Simulation summary

orthorhombic AgHg₂GaS₄ (Pmn2₁, orthorhombic) (bands: hse06, direction: slowest, kelvin: 300, field: 100, length: 50) was studied in ensemble Monte Carlo (on r²SCAN's valleys corrected by HSE06), where its average transient electron velocity across the initial 50 nm at an electric field of 100 kV/cm (slowest direction) equals 3.02 10⁷ cm/s and its longitudinal electron mobility for a field along the slowest transport direction, by Monte Carlo equals 650 cm² V⁻¹ s⁻¹.